Formula & System & Functional & Remark & Result \\
\hline
amorphous In-Ga-Zn oxide (In:Ga:Zn = 2:3:1) & In atom (bonded to 6 O; 3.94 Å from the defect) at an O vacancy (charge +2; the missing O was bonded to 2 In, 1 Ga and 1 Zn; nearest metals In at 2.3 Å, In at 2.6 Å, Zn at 2.7 Å, Ga at 2.7 Å and In at 3.4 Å) & HSE06 on r²SCAN geometries & such values missed their lab check, which had only other elements; a learned potential made the glass & ¹¹⁵In C_Q 273 MHz \\
Si-Si bond scission of the silicon model cluster SiH3-SiH3 by F⁻ in water & no further explicit waters, etchant at 1 mol/L, associative path & ωB97M-V/C-PCM//B3LYP-D4 & this method missed its lab check; the change with temperature is unreliable; rough, as its top isn't a saddle; with so few waters the barrier may be far off & common logarithm of the transition-state theory (TST) rate per bond per second in 1 molar etchant at 80 °C 7.6 \\
a single Na adatom on Al(111) & - & RPBE & the same calculation in r2SCAN+rVV10 missed its lab check on metal adatoms & adsorption energy relative to the free atom (negative = bound) -1.278 eV \\
(100) silicon with a 2×1 dimer reconstruction and every dimer atom singly F-terminated & etch step (*Si)2(*SiF)SnF + F2(g) → (*Si)2SnF2 + *SiF2 (F2 breaking the Sn-Si dimer bond; Sn in place of the reacting Si atom), 1.18 nm² cell & r²SCAN+rVV10 & - & length of the newly formed Sn–F bond in the product 1.91 Å; length of the newly formed Si–F bond in the product 1.62 Å \\
B3 aluminium phosphide & Al-site Cr, charge +1, 2 unpaired electrons, no free-carrier scattering, 1e20 defects/cm³ & PBEsol (partly with r²SCAN force constants) + T-matrix and Boltzmann transport & the same calculation in r2SCAN missed its lab check on dopants that give free carriers; the defect's scattering is probably a little low; leaves out scattering by the defect's spin or reorientation & κ_lat(200 K) 86.0 W m-1 K-1; κ_lat(400 K) 42.4 W m-1 K-1; κ_lat(600 K) 28.2 W m-1 K-1 \\
Re_2 on clean β-Mo2N(001) & lowest form found, unreacted with the surface & r²SCAN+rVV10 & this method missed its lab check; rests on an intact structure that is metastable against reacting with the surface; the slab's magnetism may be an artefact & per-atom dissociation energy of the supported cluster into isolated adatoms 0.33 eV; adatom detachment energy (one atom, final state an isolated adatom) 0.66 eV; energy per atom relative to the bulk metal 2.51 eV; mean adsorption energy per atom relative to free atoms (positive = exothermic) 5.45 eV \\
fluorinated α-Al2O3 (0001) surface with an F coverage of 10.2 nm⁻² & ligand transfer F* + AlCl(CH3)2 → CH3* + AlFCl(CH3), which hands CH3 to a top Al atom (originally bonded to 2 O and 2 F; already with 2 CH3 in place of as many F), 1.37 nm² cell & rev-vdW-DF2//r²SCAN+rVV10 & r2SCAN+rVV10 missed its lab check on barriers; a lower path may exist; other bonds change too; the barrier may be largely the molecule's release from another site; the product has a lower form; the starting surface has a lower form & effective barrier including desorption, defined as the largest rise from any state to a later state 4.58 eV \\
amorphous In-Ga-Zn oxide (In:Ga:Zn = 2:1:2) & 9 O atoms (those within 4 Å of the defect) at interstitial H (charge -1; as H on metal; nearest metals Zn at 1.6 Å, Ga at 2.9 Å, In at 3.0 Å, Zn at 3.0 Å and In at 3.5 Å) & r2SCAN & not checked against measurements; a learned potential made the glass; usually not the lowest form at this charge; without the cell's charged background, about 0.2 eV higher per unit of positive charge & mean initial-state chemical shift in O 1s binding energy with respect to the same sites in the defect-free host -0.20 eV \\